DFT results

Task: estimate the HSE06 on r²SCAN geometries result for an In atom (neighbours O at 2.14, 2.15, 2.18, 2.23, 2.23 and 2.37 Å; nearest metal Zn at 3.02 Å; 4.8 Å from the defect) at an O vacancy with one H 2.8 Å away (charge 0; as H on metal; the missing O was bonded to 2 In and 1 Ga; the metals nearest to the vacant site are Ga at 1.8 Å, Ga at 2.3 Å, In at 2.4 Å, Zn at 2.5 Å and In at 2.9 Å) in amorphous In-Ga-Zn oxide (In:Ga:Zn = 4:2:3) (remark: a learned potential made the glass; it may ionize in a larger cell; this form is never the stable one in HSE06).
Answer: s contribution to the local spin moment in the PAW sphere 0.003 electrons, on-site p spin magnetisation within the PAW radius 0.002 electrons and atomic d spin population ρd within the PAW radius 0.001 electrons

Q: What does HSE06//r²SCAN+rVV10 give for a single Ga adatom on bare β-Si3N4(0001) (remark: the same calculation in r2SCAN+rVV10 missed its lab check on barriers; the adatom is metastable, as it's lower once it enters or rearranges the surface; the surface is metastable, as it has a lower form)?
A: The hopping barrier along the easiest diffusion direction is 0.814 eV.

Task: estimate the r²SCAN on HSE06 geometries result for the Al_Si–P_Si complex in sinoite (Si2N2O) (charge +1, spin 1/2, about C1 symmetry, nucleus: O with 2 Si at 1.62 Å, 2.68 Å from the atom with the most spin) (remark: in a test radical the isotropic part was over 25% off the all-electron value).
Answer: isotropic hyperfine interaction with the oxygen-17 nucleus -5.17 MHz and axial component of the ¹⁷O hyperfine tensor, (A∥ − A_iso)/2 -5.40 MHz

Q: What does r²SCAN molecular dynamics give for one impact of a neutral 25 eV Xe atom on bare monoclinic HfO2(-111) (incident along the normal, aimed at a point 0.1 Å from the highest Hf atom, on a line that passes 1.69 Å from O at the top and 0.10 Å from Hf 0.9 Å below the top, slab at 0 K, depths below the host's highest atom, negative above it) (remark: one trajectory, not a mean)?
A: The projectile depth at 73.1 fs is -0.87 Å, the projectile depth at 107.8 fs is -1.44 Å, the projectile depth at 140.1 fs is -2.03 Å and the projectile depth at 171.7 fs is -2.62 Å.

Q: What does rev-vdW-DF2 give for SiH2Cl2(ads) on (Co,Si)-terminated CoSi(100) with PF3(ads) already present at 4.3 nm⁻² (slab cell with a surface area of 1.17 nm²)?
A: The nearest surface Co distance from adsorbate Si is 2.28 Å, the nearest surface Co distance from adsorbate H is 1.52 Å, the length of the longest Cl-Si bond within the adsorbed species is 2.11 Å and the length of the longest Si-H bond within the adsorbed species is 1.79 Å.

Task: estimate the B3LYP-D4/C-PCM result for aqueous-phase HCl attack cleaving the Ti–N linkage of the Ti(OH)3-NHTi(OH)3 cluster representing an oxidized titanium nitride surface (3 more waters included explicitly, 1 mol dm⁻³ etchant with its components already associated, metal first takes up the new ligand) (remark: this method missed its lab check; rough, as its top isn't a saddle; the metal has fewer neighbors than in many solids, so may react far more easily than its film; the metal may hold too few waters; ωB97M-V's barriers on metals are below measured ones; forms with a further bridge, which can be much lower, were left out).
Answer: G(top) − G(bottom) at 25 °C for the two points that set the ωB97M-V barrier 15.7 kJ/mol

Q: What does harmonic transition-state theory on optB88-vdW//rev-vdW-DF2 give for the reaction SiCH3* → CH3* + Si* on Sc/Si-terminated ScSi(010) (axes c < a < b) (remark: the same calculation in rev-vdW-DF2 missed its lab check on barriers)?
A: The base-10 logarithm of the forward reaction rate constant in s⁻¹ at 200 °C is 8.7, the base-10 logarithm of the forward reaction rate constant in s⁻¹ at 300 °C is 9.7, the base-10 logarithm of the forward reaction rate constant in s⁻¹ at 400 °C is 10.3 and the log10 kb (s⁻¹ per site, unit coverages) at 300 °C is 5.5.

Q: What does r²SCAN+rVV10//rev-vdW-DF2 give for CH3* on Al/Sc-terminated Al3Sc(111) precovered with 5.2 I*/nm² (slab cell with a surface area of 1.16 nm²) (remark: the same calculation in rev-vdW-DF2 missed its lab check on clean surfaces)?
A: The E_ads (negative if bound) is -1.77 eV and the change in E_ads with respect to the pristine surface (positive = less strongly bound) is 0.30 eV.

Task: estimate the HISS result for Zn_Si point defect close to the interface of amorphous SiO2 on amorphous InGaZnO4 (distance to interface 1 = 5.3 Å, in a-SiO2, O coordination number 4) (remark: one site in one model; a metastable level in HSE06; the same calculation in HSE06 missed its lab check).
Answer: (-1/-2) charge transition level above the VBM of amorphous InGaZnO4 2.90 eV

Task: estimate the r²SCAN on r²SCAN+rVV10 geometries result for a C atom (bonded to 3 H and F) of intact adsorbed CH3F on TiN(100) (clean surface) (adsorbed at an areal density of 0.86/nm²).
Answer: initial-state Bader charge of C (no core hole) 0.43 e

Q: What does r2SCAN meta-GGA give for an O atom in an interstitial position near the boundary between orthorhombic Hf0.5Zr0.5O2(100) and amorphous SiO2 (0.8 Å into amorphous SiO2 from interface 2, bonded to 1 O + 1 Si at charge +2 and to 1 Hf + 2 Si at charge -2) (remark: one site in one model; includes a wider rearrangement of the stack; its rebonding leaves an atom further out short of a bond; the same calculation in HSE06 missed its lab check)?
A: The effective correlation energy U for defect charge q = +1 is 0.18 eV.

Task: estimate the r²SCAN ΔSCF on r²SCAN+rVV10 geometries result for a C atom (in C3H7O; bonded to 3 H and C; C-C 1.53 Å) of reacted iPrOH (split into C3H7O (on Ga) and H (on N)) on GaN(10-10) (clean surface) (adsorbed at an areal density of 1.01/nm²) (remark: its lab check passed, but had no case like this; other products may be lower).
Answer: binding energy Eb of the carbon 1s level with respect to the vacuum level of the surface without adsorbates (calibrated to one measured line) 289.31 eV